Q: What does DFT (PBEsol) give for delta-WN (P-6m2) (+1.6% biaxial strain in the (0001) plane) (remark: doubtful)?
A: The energy relative to the unstrained cell is 10.18 meV/atom.

Q: What does DFT (PBEsol) give for GeSi2O6 (C2) (-1.6% uniaxial strain along [001])?
A: The energy relative to the unstrained cell is 1.068 meV/atom and the uniaxial stress, positive in tension is -1.509 GPa.

Task: estimate the PET-OMat-S (machine-learned potential) result for C11b NbSi2 (I4/mmm) (+1% biaxial strain in the (001) plane).
Answer: energy relative to the unstrained cell 3.039 meV/atom and mean in-plane stress, positive in tension 3.220 GPa

Task: estimate the EAM (force field) result for WFe (Cmmm) (+2% axial strain in the [001] direction).
Answer: energy relative to the unstrained cell 4.587 meV/atom and uniaxial stress, positive in tension 5.337 GPa

Task: estimate the EAM (force field) result for TaW3 (Ama2) (+2.25% strain along the [001] axis, no transverse cell relaxation).
Answer: energy relative to the unstrained cell 10.23 meV/atom and uniaxial stress, positive in tension 8.454 GPa

Task: estimate the PET-OMAD-S (machine-learned potential) result for Ag3Cu3Sn2 (Pm) (-3% (001) biaxial strain, out-of-plane dimension fixed).
Answer: energy relative to the unstrained cell 22.68 meV/atom and mean in-plane stress, positive in tension -8.325 GPa

Task: estimate the DFT (PBE) result for Na2LiCo3O6 (C2/m) (biaxial ε_∥ = +3%, (001) plane).
Answer: energy relative to the unstrained cell 11.59 meV/atom and mean in-plane stress, positive in tension 6.606 GPa

Q: What does r2SCAN meta-GGA give for chalcopyrite cadmium germanium arsenide (I-42d) (+1.5% (001) biaxial strain, out-of-plane dimension fixed)?
A: The energy relative to the unstrained cell is 4.500 meV/atom and the mean in-plane stress, positive in tension is 1.906 GPa.

Q: What does vdW-DF-C09 give for ordered Sn0.3Ge0.4Si0.3 (Cm) (biaxial ε_∥ = +1%, (11-20) plane)?
A: The energy relative to the unstrained cell is 2.115 meV/atom and the mean in-plane stress, positive in tension is 1.270 GPa.

Q: What does rev-vdW-DF2 give for hexagonal boron nitride (+1.6% strain along the [1-100] axis, no transverse cell relaxation)?
A: The energy relative to the unstrained cell is 6.004 meV/atom and the uniaxial stress, positive in tension is 13.60 GPa.

Task: estimate the EAM (force field) result for B2 nickel monoaluminide (Pm-3m) (biaxial ε_∥ = -0.8%, (111) plane).
Answer: energy relative to the unstrained cell 1.680 meV/atom and mean in-plane stress, positive in tension -3.009 GPa

Q: What does PET-OMat-S (machine-learned potential) give for Mg2HfSiO6 (R3) (-1.2% uniaxial strain along [0001])?
A: The energy relative to the unstrained cell is 0.900 meV/atom and the uniaxial stress, positive in tension is -2.327 GPa.

Task: estimate the CHGNet 0.3.0 (machine-learned potential) result for LiV2O4 (Fd-3m) (-3% axial strain in the [001] direction).
Answer: energy relative to the unstrained cell -0.128 meV/atom and uniaxial stress, positive in tension -0.539 GPa

Q: What does DFT (PBEsol) give for cuprite cuprous oxide (+2.4% (110) biaxial strain, out-of-plane dimension fixed) (remark: doubtful)?
A: The energy relative to the unstrained cell is 10.72 meV/atom.

Q: What does rigid-ion Morse (force field) give for Mg6ZnO7 (R-3m) (+1.2% biaxial strain in the (0001) plane)?
A: The energy relative to the unstrained cell is 2.897 meV/atom and the mean in-plane stress, positive in tension is 4.006 GPa.

Q: What does PET-MAD-S 1.6 (machine-learned potential) give for ordered Sn0.1Si0.9 (R3m) (under +1.5% shear between [11-20] and [0001])?
A: The energy relative to the unstrained cell is 0.710 meV/atom and the shear stress is 0.658 GPa.